First-principles data

the rhombohedral Co₂Sb₃ (10-11) surface in #167 (10.5 Å film) was studied in r²SCAN+rVV10, where its surface formation energy equals 1.4 J/m2.
the tetragonal WNi₃Zn₂ (110) surface in #123 (7.5 Å film) was studied in MACE-MPA-0 (machine-learned potential), where its surface formation energy equals 1.9 J/m2.
the monoclinic Ba₈AuIn₂ (001) surface in #12 (7.6 Å film) was studied in HSE (remark: doubtful: it includes the strain energy of another functional's geometry), where its surface formation energy equals 0.5 J/m2.
Within GGA-PBEsol, the tetragonal CdHg₄Te₅ (100) surface in #119 (4.6 Å film) is found to have a surface formation energy of 0.2 J/m2.